DFT results

VCrTi2Ta2C6 (space group C2) by PBEsol (remark: doubtful: it relaxed to a cell whose proportions differ from the given one's by over 8%) -> cell volume per atom 9.9 Å^3/atom
NiSbSe (space group Pmn2₁) by PBEsol -> bulk modulus K 104 GPa